DFT results

formula & space group & theory & birefringence & RI \\
\hline
GaAlSb$_{2}$ & R3m & HSEsol, of the electrons alone, at long wavelengths & 0.021 & 3.432 \\
K$_{2}$VTe$_{3}$O$_{12}$ & R-3m & HSE06, on the structure from r2SCAN, of the electrons alone, at long wavelengths & 0.120 & 1.926 \\
Zn$_{4}$TeS$_{3}$ & Pmn2$_{1}$ & HSEsol, of the electrons alone, at long wavelengths & 0.037 & 2.415 \\
NaGaTeO5 & C2/c & r2SCANh, of the electrons alone, at long wavelengths & 0.051 & 1.786 \\
chalcopyrite MgGeAs$_{2}$ & - & HSEsol, of the electrons alone, at long wavelengths & 0.115 & 3.087 \\
Ga$_{3}$AlO$_{6}$ & R-3 & r2SCAN, of the electrons alone, at long wavelengths & 0.025 & 1.936 \\
NaSrSnNbO$_{6}$ & F-43m & HSEsol, of the electrons alone, at long wavelengths & 0.000 & 1.994 \\
ZnSiAsP & I2$_{1}$2$_{1}$2$_{1}$ & HSEsol, of the electrons alone, at long wavelengths & 0.021 & 3.102 \\